First-principles data

Q: What does r2SCAN with HSE06 band edges give for the GdSi/Ge(110) interface (remark: 4f levels left out)?
A: The electron injection barrier is 0.50 eV and the hole injection barrier is 0.15 eV.

Task: estimate the r2SCAN with HSE06 band edges result for the YRh$_2$/Si(100) interface (remark: this method failed its lab check).
Answer: electron injection barrier 0.38 eV and hole injection barrier 0.74 eV

Q: What does r2SCAN with HSE06 band edges give for the HfNi$_2$Ga/diamond(110) interface (remark: this method failed its lab check)?
A: The electron injection barrier is 4.32 eV and the hole injection barrier is 0.98 eV.

Task: estimate the r2SCAN with HSE06 band edges result for the PtSn$_2$/GaN(000$\bar{1}$) interface (remark: this method failed its lab check).
Answer: electron injection barrier 1.55 eV and hole injection barrier 1.60 eV

Task: estimate the r2SCAN+rVV10 with HSE06 band edges result for TiN(001) on ZrSiO4(101) (zircon structure).
Answer: electron injection barrier 2.31 eV

Task: estimate the r2SCAN with HSE06 band edges result for the Rh$_2$Si/InP(100) interface (remark: this method failed a lab check: a barrier's change between two contacts on one III–V crystal; this method failed a lab check: a barrier's change between two nitrides or other such compounds on Si or Ge).
Answer: electron injection barrier 0.44 eV and hole injection barrier 0.90 eV

Task: estimate the r2SCAN with HSE06 band edges result for the Ta$_2$Ni/Si(111) interface (remark: this method failed its lab check).
Answer: electron injection barrier 0.56 eV and hole injection barrier 0.56 eV

Task: estimate the r2SCAN+rVV10 with HSE06 band edges result for the Fe(100)/single-layer WSSe (Se side down) contact (remark: this method failed a lab check: a barrier's change between two contacts, against spectra).
Answer: electron injection barrier 0.643 eV and hole injection barrier 1.287 eV

Task: estimate the r2SCAN with HSE06 band edges result for the Pb/InGaAs$_2$(110) interface (remark: this method failed a lab check: a barrier's change between two contacts on one III–V crystal; this method failed a lab check: a barrier's change between two nitrides or other such compounds on Si or Ge).
Answer: electron injection barrier 0.18 eV and hole injection barrier 0.34 eV

Q: What does r2SCAN with HSE06 band edges give for Li on c-BN(110) (remark: this method failed its lab check)?
A: The electron injection barrier is 1.87 eV and the hole injection barrier is 3.91 eV.

Task: estimate the r2SCAN+rVV10 with HSE06 band edges result for a NbRu(111) (P4/mmm)/Ca$_3$Ti$_2$O$_7$(100) (Cmc2$_1$) Schottky contact (remark: this method failed a lab check: a barrier's change between two metals on one substrate).
Answer: electron injection barrier 0.21 eV and hole injection barrier 3.82 eV

Task: estimate the r2SCAN with HSE06 band edges result for ZrRu2 on GaN(000-1) (remark: this method failed its lab check).
Answer: electron injection barrier 0.57 eV and hole injection barrier 2.59 eV